When ZrPtSn (space group F-43m) is calculated with DFT-r2SCAN, the electron band mass is 0.86 m_e.
We ran DFT-r2SCAN on BaAu6Ga2Ge2 (space group P-1) and found that its unsigned quadrupole coupling constant (QCC) of Ga is 15.1 MHz, its highest-frequency Ga NQR line is 8.12 MHz, its electric field gradient (EFG) Vzz at germanium nuclei is -4.56 ×10²¹ V/m², its EFG asymmetry parameter η at the Ge site is 0.71, its unsigned quadrupole coupling constant (QCC) of Ge is 21.6 MHz and its highest-frequency Ge NQR line is 3.45 MHz.
We ran r2SCAN+U on Mn3O5F (space group P-1) and found that its Mn 3d partial density of states at the Fermi level per eV per Mn atom is 0.22, its O 2p partial density of states at the Fermi level per eV per O atom is 0.061 and its F 2p partial density of states at the Fermi level per eV per F atom is 0.021.
When Ca3Ir (space group Pnma) is calculated with DFT-r2SCAN, the per-atom electron population of the occupied Ir(5d) states is 8.9 and the centre of gravity of the occupied Ir 5d states with respect to the Fermi energy is -1.93 eV.
We ran DFT-r2SCAN on HfNbMn4 (space group P-3m1) and found that its Hf 5d partial density of states at the Fermi level per eV per Hf atom is 0.56, its Nb 4d partial density of states at the Fermi level per eV per Nb atom is 1.03 and its Mn 3d partial density of states at the Fermi level per eV per Mn atom is 0.44.
When C12H24CdCl6N4O2 (space group P-1) is calculated with r2SCAN+rVV10, the electron DOS effective mass is 15 m_e, the effective density of states in the conduction band at 300 K is 1.5e+21 cm⁻³, the energy separation to the next conduction band is 0.22 eV, the mh* is 19 m_e, the hole density-of-states effective mass is 12 m_e and the Nv at 300 K is 1.1e+21 cm⁻³.
We ran r2SCAN+rVV10 on La4BiSb2Se (space group P2/m) and found that its worst-axis resistivity scaling figure of merit ρ0 × λ is 34.0 ×10⁻¹⁶ Ω m².
We ran r2SCAN+rVV10 on Fr5KBr6 (space group C2/m) and found that its per-atom electron population of the occupied K(3p) states is 6.0, its centroid of the occupied K 3p PDOS (E_VBM = 0) is -11.63 eV, its per-atom electron population of the occupied Br(4p) states is 5.8 and its centroid of the occupied Br 4p PDOS (E_VBM = 0) is -0.35 eV.
When Mo2NiRh (space group Pmmn) is calculated with DFT-r2SCAN (remark: metallic, and in good metals electrons carry most of the heat), the Pugh's ductility index (B/G) is 2.25, the longitudinal elastic wave velocity (vl) is 6.37 km/s, the transverse sound velocity is 3.36 km/s, the mean acoustic wave velocity is 3.76 km/s, the Debye temperature (ΘD) is 468 K and the minimum phonon thermal conductivity is 1.3 W/m·K.
We ran DFT-r2SCAN on Cs2Ni3S4 (space group Fmmm) and found that its linear pressure coefficient of Eg is 4.5 meV/GPa, its computed ∂Eg/∂(ln V) is -0.08 eV, its computed logarithmic volume derivative of the minimum direct bandgap is -0.15 eV and its bulk modulus under hydrostatic loading is 18.9 GPa.
When LaPdAs (space group P-6m2) is calculated with DFT-r2SCAN, the ħω_p (intraband, unscreened) is 2.01 eV, the minimum unscreened ħω_p over polarizations is 1.66 eV, the energy of the lowest-lying plasmon is 12.80 eV, the αs (opaque sample) is 56 %, the fraction of daylight transmitted by a 10-nm-thick film is 27 % and the width of the photon-energy range with hyperbolic dispersion is 0.00 eV.
We ran DFT-r2SCAN on ScHf2Pt3 (space group Pmmn) and found that its interband ε2 at 0.5 eV is 79, its interband ε2 at 0.75 eV is 50, its interband ε2 at 1 eV is 31, its interband ε2 at 1.25 eV is 20, its interband ε2 at 1.5 eV is 13 and its interband ε2 at 2 eV is 11.